r2SCAN meta-GGA gives interstitial H at the Σ7 (321)[-111] symmetric tilt grain boundary in CsCl-type NiAl (most stable site, one solute atom per 0.92 nm²) a distance from the H solute to the nearest Ni atom of 1.68 angstrom, a distance from the H solute to the nearest Al atom of 2.01 angstrom and a volume of the Voronoi polyhedron around the H solute of 8.2 Å3. ωB97M-V//r²SCAN+rVV10 predicts that Ta(NMe2)5 adsorbed on Si(100)-(2×1), with one F on each dimer atom (coverage 0.85 per nm², reacted: split into TaC8H24N4F (with F from the surface, unbound) and C2H6N (on Si), 1 Ta-N bond opened) (remark: not checked against measurements; other products may be lower) has an energy of reactive adsorption from the gas phase, negative for exothermic adsorption of -1.71 eV.